HSE predicts that ordered Cs0.5K0.5TlCl4 (space group No. 82) has a calculated band gap of 3.79 eV.

HSE predicts that Pu3IBr7 (space group No. 8) has a calculated band gap of 0.00 eV.

HSE gives La2HCl3 (space group No. 12) a calculated band gap of 0.59 eV.

HSE predicts that Na2BiInCl6 (space group No. 146) has a calculated band gap of 3.83 eV.

r²SCAN predicts that BiAm3Ru4O14 (space group No. 166) has a calculated band gap of 0.00 eV.

HSE predicts that Na2AgCdBr6 (space group P1) has a calculated band gap of 0.98 eV.

HSE predicts that Ca2Ti7O16 (space group R-3) has a calculated band gap of 4.16 eV.

HSE predicts that Rb2LiCrO4 (space group Fddd) has a calculated band gap of 2.51 eV.

r²SCAN+rVV10 gives PdSnTe3 (space group No. 11) a calculated band gap of 0.00 eV.

HSE predicts that C9H7BN10 (space group No. 2) has a calculated band gap of 3.51 eV.

HSE gives RaHf(BO3)2 (space group No. 167) a calculated band gap of 6.06 eV.

HSE predicts that ordered Sr0.5Ca3.5Co3FeO12 (space group No. 38) has a calculated band gap of 0.00 eV.

r²SCAN+U predicts that Mn2SiF8 (space group C2/m) has a calculated band gap of 4.95 eV.

HSE gives NiMn2Te2 (space group Ibam) a calculated band gap of 0.72 eV.

r²SCAN gives diruthenium phosphide (space group No. 189) a calculated band gap of 0.00 eV.

HSE gives Ra2OsH6 (space group No. 225) a calculated band gap of 2.94 eV.